{"compound": "Zr4AuC2S", "space_group": "P-6m2", "method": "DFT-r2SCAN", "permittivity at 633 nm (ε1)": -0.61, "permittivity at 633 nm (ε2)": 12}
{"compound": "CaAgSn2S4", "space_group": "P2/m", "method": "DFT-r2SCAN", "permittivity at 633 nm (ε1)": 8.9, "permittivity at 633 nm (ε2)": 7.1}